Calculated properties

Task: estimate the r2SCAN+rVV10 result for an F atom (bonded to Si of the surface; one of 2 alike) of reacted XeF2 (split into Xe (with no bond to the surface) and 2 × F (on Si)) on Si(100)-(2×1):F with F–Si–Si–F dimers (coverage 0.85 per nm²) (remark: other products may be lower).
Answer: bond length between adsorbate F and surface Si 1.58 Å and vertical distance above the highest heavy atom of the adsorbate-free surface -0.1 Å

Task: estimate the r2SCAN+rVV10 result for an F atom (bonded to Si of the surface) of reacted BF3 (split into BF2 (on O) and F (on Si)) on amorphous SiO2 with 4.1 OH per nm² (coverage 0.69 per nm²) (remark: one small patch, and a learned potential made the glass; the surface is metastable, as it has a lower form; other products may be lower).
Answer: bond length between adsorbate F and surface Si 1.59 Å and vertical distance above the highest heavy atom of the adsorbate-free surface -0.6 Å

Task: estimate the PBEsol at r2SCAN's lattice result for F on C's site in 4H-SiC (space group P63mc) (4H polytype, charge 0, Cs symmetry).
Answer: F-Si bond distance at the defect site 1.714 Å